crystal; case; functional; remark; log10[uptake rate on W(110) / uptake rate on SiO2] at 250 °C; log10[uptake rate on W(110) / uptake rate on SiO2] at 400 °C; log10[uptake rate on W(110) / uptake rate on SiO2] at 550 °C
pair of bare W(110) and, as its reference, amorphous SiO2 with 4.1 OH/nm²; initial uptake of TaCl5 with no inhibitor, precursor partial pressure 10 Pa; transition-state theory on r2SCAN+rVV10 (no better than guessing on published processes); "this method missed its lab check on sticking probabilities; first steps on ideal surfaces, not a film's selectivity; one patch of a glass that a learned potential made; the slab has a lower form; this approach missed its lab check on selectivity; uptake on W(110) may be too high"; 0.0; 0.2; 0.4